formula  space group  system  theory  result
C40 CrSi2  P6222  -  PBEsol+DMFT  largest lasting magnetic moment of any d shell in the paramagnetic regime 0.000 μ_B; maximum equal-time d-shell moment 1.800 μ_B
monoclinic Ni2AgS4  #10  pressure: 9 GPa  PBEsol+DMFT  largest lasting magnetic moment of any d shell in the paramagnetic regime 0.086 μ_B; maximum equal-time d-shell moment 1.112 μ_B; mass enhancement m*/m 1.147
tetragonal NiZnC4N4  #132  pressure: 3 GPa  PBEsol+DMFT  largest lasting magnetic moment of any d shell in the paramagnetic regime 0.050 μ_B; maximum equal-time d-shell moment 0.916 μ_B
rhombohedral Ba2CoAu  #160  -  PBEsol+DMFT  largest lasting magnetic moment of any d shell in the paramagnetic regime 1.022 μ_B; maximum equal-time d-shell moment 1.573 μ_B; mass enhancement m*/m 2.430
Co3Pd2Pt3  P3m1  -  PBEsol+DMFT  largest lasting magnetic moment of any d shell in the paramagnetic regime 1.617 μ_B; maximum equal-time d-shell moment 1.909 μ_B; mass enhancement m*/m 3.478
TaAu2Pd  Pmmn  on the lattice of TaPt2Pd  PBEsol+DMFT  largest lasting magnetic moment of any d shell in the paramagnetic regime 0.000 μ_B; maximum equal-time d-shell moment 0.785 μ_B; mass enhancement m*/m 1.004
tetragonal SmRhP  #109  -  PBEsol+DMFT  largest lasting magnetic moment of any d shell in the paramagnetic regime 0.051 μ_B; maximum equal-time d-shell moment 1.171 μ_B; mass enhancement m*/m 1.048
tetragonal Mn4Fe4Co  #139  -  PBEsol+DMFT  largest lasting magnetic moment of any d shell in the paramagnetic regime 1.618 μ_B; maximum equal-time d-shell moment 2.514 μ_B
monoclinic AuMnS2  #13  -  PBEsol+DMFT  largest lasting magnetic moment of any d shell in the paramagnetic regime 2.963 μ_B; maximum equal-time d-shell moment 3.281 μ_B
tetragonal TiAu2  #139  -  PBEsol+DMFT  largest lasting magnetic moment of any d shell in the paramagnetic regime 0.390 μ_B; maximum equal-time d-shell moment 1.683 μ_B; mass enhancement m*/m 1.441
orthorhombic MnPt7  #65  +1.5% equibiaxial strain in (001), other strain components zero  PBEsol+DMFT  largest lasting magnetic moment of any d shell in the paramagnetic regime 3.984 μ_B; maximum equal-time d-shell moment 4.087 μ_B
trigonal CoMn  #156  +2.4% equibiaxial strain in (10-10), other strain components zero  PBEsol+DMFT  largest lasting magnetic moment of any d shell in the paramagnetic regime 0.709 μ_B; maximum equal-time d-shell moment 2.195 μ_B; mass enhancement m*/m 1.825